DFT results

With DFT-HSE06, we obtain for Sb₄TeS₅ (Pmn2₁, orthorhombic) (carriers: electrons) an electron effective mass m* along the axis of smallest mass (HSE06 hybrid functional, spin-orbit effects excluded) of 0.18 m_e, a HSE06 electron effective mass along the heaviest direction without SOC of 7.56 m_e, an assured electron density-of-states effective mass (HSE06, without SOC) of 1.88 m_e, a HSE06 electron complexity factor without spin-orbit coupling of 7.9, an assured electron complexity factor (HSE06, no SOC) of 7.8 and a minimum vertical CB1–CB2 splitting near the conduction band edge (HSE06, no SOC) of 0.00 eV.